Simulation summary

## TiPtCuAl (space group F$\bar{4}$3m, cubic), (110) face, 4.3 Å slab
DFT-PBEsol results
work function Φ: 4.5 eV

## Cu$_7$Al$_6$ (space group R$\bar{3}$m, rhombohedral), (10$\bar{1}$1) face, 8.3 Å slab
DFT-r2SCAN results
work function Φ: 4.6 eV

## Hf$_2$Mo$_3$Si$_4$ (space group P2$_1$/c, monoclinic), (010) face, 10.0 Å slab
DFT-PBEsol results
work function Φ: 3.9 eV

## BaRhPtIn$_2$ (space group P4/nmm, tetragonal), (100) face, 4.6 Å slab
DFT-HSE06 results
work function Φ: 3.2 eV

## La$_3$Bi$_7$, thin (010)-oriented layer, about 13 Å thick, with antimony in place of the outermost bismuth
DFT-HSE06 results
work function Φ: 3.4 eV

## PtSe4 (space group P21/c), sheet, 1 layer
TM results
work function Φ: 4.9 eV

## Co3PtNi2 (space group P3m1), (11-20) surface, 7.7 Å film
DFT-HSE06 results
remark: doubtful: the run may have ended in a false, metastable or unconverged electronic or spin state
work function Φ: 4.4 eV

## Sc2SiSe (space group Cmcm), (001) surface, 5.6 Å film
r2SCAN+SOC results
work function Φ: 3.4 eV

## NbPtS$_2$Se$_2$ (space group Pm, monoclinic), isolated sheet, N = 2 layers
optB88-vdW results
remark: doubtful
work function Φ: 5.2 eV

## ScNi$_2$Al$_2$ (space group P4/nmm, tetragonal), (100) face, 3.8 Å slab
DFT-HSE06 results
remark: doubtful
work function Φ: 4.0 eV

## BaZnGe$_3$ (space group I4mm, tetragonal), (100) face, 4.7 Å slab
DFT-PBEsol results
work function Φ: 3.8 eV

## SrIr$_2$CuGa$_4$ (space group R$\bar{3}$m, rhombohedral), (11$\bar{2}$0) face, 4.2 Å slab
DFT-HSE06 results
work function Φ: 3.1 eV

## Cu$_5$In (space group P$\bar{6}$2m, hexagonal), (10$\bar{1}$0) face, 7.9 Å slab
DFT-r2SCAN results
work function Φ: 4.5 eV

## Y2Cr2C3 (space group C2/m), (010) surface, 8.4 Å film
DFT-r2SCAN results
work function Φ: 3.5 eV

## D03 Fe$_3$Ge, (110) face, 6.0 Å slab
DFT-PBEsol results
work function Φ: 4.8 eV

## RuAs$_3$ (space group P$\bar{1}$, triclinic), (001) face, 3.9 Å slab
DFT-PBEsol results
work function Φ: 4.8 eV

## Ti$_3$Mo$_2$Pt (space group Cmmm, orthorhombic), (010) face, 13.2 Å slab
DFT-PBEsol results
work function Φ: 4.4 eV

## CoAu$_2$CuSn$_4$ (space group P3m1, trigonal), (11$\bar{2}$0) face, 4.1 Å slab
DFT-HSE06 results
work function Φ: 4.4 eV

## MoAl (space group P4/nmm, tetragonal), (100) face, 8.0 Å slab
DFT-PBEsol results
work function Φ: 4.2 eV

## ScTi$_2$N$_2$ (space group Immm, orthorhombic), (100) face, 9.3 Å slab
DFT-r2SCAN results
work function Φ: 3.1 eV

## (100)-oriented Ta₂NbWRu₂ surface (space group Cmmm, orthorhombic), 8.9 Å slab
r2SCAN+rVV10 results
work function Φ: 4.7 eV

## Y$_4$CuIn (space group P2$_1$/m, monoclinic), (010) face, 10.4 Å slab
N12 results
work function Φ: 2.4 eV

## Sc$_4$RuCo (space group I422, tetragonal), (100) face, 9.4 Å slab
DFT-r2SCAN results
work function Φ: 2.5 eV

## CaInN, thin (100)-oriented layer, ~11 Å thick, indexed on the ordered crystal's axes, outermost In replaced by Hg
DFT-r2SCAN results
work function Φ: 3.6 eV

## HfAu$_5$ (space group C2/m, monoclinic), (100) face, 17.6 Å slab
BLYP results
work function Φ: 4.7 eV

## Nb8Ni (space group I4/mmm), (100) surface, 4.8 Å film
DFT-PBEsol results
work function Φ: 3.9 eV

## Ba8AuIn2 (space group C2/m), (110) surface, 11.2 Å film
r2SCAN+SOC results
work function Φ: 2.4 eV

## CaZr$_4$Zn$_5$ (space group P4/mmm, tetragonal), (110) face, 9.5 Å slab
DFT-PBEsol results
work function Φ: 3.9 eV

## RuZn4 (space group I4/m), (110) surface, 13.2 Å film
DFT-PBEsol results
work function Φ: 3.6 eV

## La2AlSi (space group Pmc21), (010) surface, 12.1 Å film
rev-vdW-DF2 results
work function Φ: 3.5 eV

## BaY3Ru (space group P63/mmc), (10-10) surface, 20.2 Å film
DFT-HSE06 results
work function Φ: 2.7 eV

## Ni$_2$AgIn$_2$, thin (0001)-oriented layer, ~10 Å thick, indexed on the ordered crystal's axes, outermost In replaced by Pd
optPBE-vdW results
work function Φ: 4.4 eV